Computed values

BiSbTe$_3$, two-dimensional (2D) nanosheet, ε$_{biax}$ = -3% in plane by PBE+D3(BJ) → total energy per atom referenced to zero strain 14.42 meV atom⁻¹, mean normal membrane stress (tension positive) -2.531 N/m
In2SeS, sheet, -1.5% biaxial strain in its plane by GGA-PBE (remark: doubtful) → valence band maximum below the vacuum level 6.33 eV
willemite-II Si$_3$N$_4$, biaxially strained by +1.5% in the (111) plane by BLYP → total energy per atom referenced to zero strain 7.842 meV atom⁻¹, average in-plane normal stress (+ tensile, − compressive) 8.067 GPa
tetragonal PbGeTi$_2$O$_6$ (P4/mmm), at 10 gigapascals by GGA-PBEsol → hole conductivity effective mass (directional harmonic mean) 0.388 m_0